| formula | space group | case | theory | remark | result |
|---|---|---|---|---|---|
| gaseous Ir(Me-amd)(CO)⁻ | - | doublet, rearranged, anion of: carbonyl(N,N'-dimethylacetamidinato)iridium | ωB97X-D3(BJ) | - | Ir-N distance (min.) 2.095 Å; Ir-C distance (min.) 1.798 Å |
| MeCN adsorbed on α-cristobalite SiO2(101) with 4.9 single silanols per nm² | - | coverage 0.61 per nm², intact | r²SCAN+rVV10 | - | O-H(surf)···N hydrogen bond length (shortest, H···N) 1.81 Å; largest change in C-C bond length on adsorption -0.005 Å; largest change in C-H bond length on adsorption 0.001 Å; largest change in C-N bond length on adsorption -0.001 Å |
| hexagonal tungsten carbide | P-6m2 | free-standing [0001] NW (diameter 1.33 nm), wire stoichiometry W19C19, 38 atoms in the 1D unit cell | PBEsol on rescaled r²SCAN geometries | not checked against measurements; partly reconstructed from the ideal cut | formation energy per atom relative to the parent bulk crystal at 0 K 0.759 eV/atom; effective surface energy γ_eff at 0 K (excess energy per nominal area) 3.91 J m⁻² |
| MoO2Cl2/MoSi2(10-11) (hexagonal phase, Si termination) | - | - | detailed balance with unit sticking on rev-vdW-DF2 | this method missed its lab check on binding energies | log10(k_des/s⁻¹) at 200 °C -16.2; log10(k_des/s⁻¹) at 300 °C -10.2; log10(k_des/s⁻¹) at 400 °C -6.1 |
| solid Zn2(C10H24N3O)2(Me)2 (C10H24N3O has SMILES CN(C)CC([O-])(CN(C)C)CN(C)C) | - | molecular crystal, SG P21/c, 2 f.u./primitive cell | rev-vdW-DF2 | - | average zinc–oxygen bond length 2.042 Å; average zinc–carbon bond length 1.972 Å; average zinc–nitrogen bond length 2.208 Å; shortest intermolecular d(C···H) 2.76 Å; shortest intermolecular H···H distance 2.28 Å; shortest intermolecular C···C distance 3.65 Å |
| aqueous cleavage of the Al-O bond of Al(OH)2(H2O)-OSi(OH)3 (a cluster model of a silicate of Al) by water | - | 3 extra explicit H2O, pure water, hydrolysis reaction | ωB97M-V/SMD//B3LYP-D4 | this method missed its lab check; includes the metal's uptake of water; the metal may hold too few waters; forms with a further bridge, which can be much lower, were left out | electronic energy of the pre-reaction complex with respect to the separated reactants -80.5 kJ/mol; ΔE_elec(TS, Al–O cleavage) vs. separated reactants -36.1 kJ/mol; ΔE_elec of the product complex vs. separated reactants -51.7 kJ/mol |
| Σ3 (111) symmetric tilt grain boundary about the [1-10] axis in CsCl-type RuAl, with Co substituting for Ru | - | GB solute coverage = 1.62 atoms nm⁻² | PBEsol + Landauer transport | the same calculation in r2SCAN missed its lab check on pure metals' clean boundaries; the functionals differ widely on the added resistance; what a magnetic solute adds depends strongly on the functional; the functionals differ on the solute's moment; may not be converged; its magnetic state is unsure | change in specific resistance relative to the clean grain boundary -0.17 fΩ m²; RA 1.33 fΩ m²; mean electron reflection probability 64.7 %; ballistic Landauer conductance per unit area 0.4880 ×10¹⁵ S/m² |
| formation of [AlCl(OH)3]⁻ and NH3 from [Al(OH)3(NH2)]⁻ and HCl in aqueous solution | - | undissociated solutes at 1 mol L⁻¹ in pure water, no explicit solvent molecules | ωB97M-V/C-PCM//B3LYP-D4 | checked against only a few measurements | ΔG at 25 °C -131.5 kJ/mol |
| reaction RuO(PhEt)* → RuO* + PhEt* on Ru(0001) | - | PhEt: ethylbenzene | r²SCAN+rVV10//rev-vdW-DF2 | this method puts whole depositions too far uphill | reaction energy with each species adsorbed separately -0.40 eV |
| H-decorated O vacancy near the interface of amorphous HfO2 on amorphous InGa3Zn2O8 | - | at a depth of 2.0 Å in amorphous HfO2 from interface 1 | HISS | one site in one model; includes a wider rearrangement of the stack; a lower structure may be missing; the passivant doesn't stay bonded at the defect; not checked against measurements | energy change on passivation, atoms exchanged with H2 molecules, Fermi level at midgap of amorphous InGa3Zn2O8 (negative if exothermic) -2.76 eV |
| initially bare bixbyite In2O3(111), after replacing 0.6 O per nm² by S | - | reaction O(surface) + 1/2 S2(g) → S(surface) + 1/2 O2(g), 1.78 nm² cell | r²SCAN+rVV10 | not checked against measurements | mean differential reaction energy over the range from zero to this coverage 0.31 eV |
| Lu-substituted Al0.75Sc0.25N in the layered hexagonal phase, kept flat, with Lu at 4.17% cation-site occupancy | - | relaxed lattice parameters and positions (zero stress), one Al34Sc12Lu2N48 SQS, no configurational averaging | r²SCAN | not checked against measurements | a 3.421 Å; c 4.301 Å |